Simulation summary

| crystal | case | theory | remark | infrared intensity (per cell, field normal to the surface) [km/mol] |
|---|---|---|---|---|
| low-cristobalite SiO₂(101) (single-silanol coverage: 4.9 nm⁻²) | band of the Si-O stretch of O bonded to Hf and Si (mixed with the Hf-O stretch of O bonded to Hf and Si; one mode per cell) at the reacting site after the step O-HfI3* + H2O → O-HfI2(OH)* + HI (earlier: HfI4 binds at O-H and loses I as HI), slab model with a cell area of 1.6 nm² | rev-vdW-DF2 | not checked against measurements; the product may have lower forms | 380 |